First-principles data

When monoclinic Na5Mg6Zn4Al5S20 [Cm] is calculated with r²SCAN, the high-frequency dielectric constant ε_∞ (r2SCAN) is 4.65.
We ran r²SCAN on Y3TaO7 [C2221] and found that its high-frequency dielectric constant ε_∞ (r2SCAN) is 4.19.
When Li3Zn2Be8B3O16 [P-4] is calculated with r²SCAN, the high-frequency dielectric constant ε_∞ (r2SCAN) is 3.05.
When tetragonal Zn8TeSe2S5 [P-42m] is calculated with r²SCAN, the high-frequency dielectric constant ε_∞ (r2SCAN) is 5.99.